{"compound": "Sb2SeTe2", "system": "2D sheet", "method": "HSE", "calculated band gap [eV]": 1.21}
{"compound": "ordered SnS0.4Se0.6", "space_group": "C2/m", "method": "GGA-PBEsol", "mean bond length between the Sn site and its 6 nearest neighbours [Å]": 2.929}
{"compound": "NbTiZrN3", "space_group": "Imm2", "method": "GGA-PBEsol", "density of electronic states g(E) within roughly 0.2 eV on either side of the Fermi level [states/eV per atom]": 0.405}
{"compound": "Hf3GeO8", "space_group": "Pmm2", "method": "GGA-PBE", "average volume per atom [A^3/atom]": 11.2}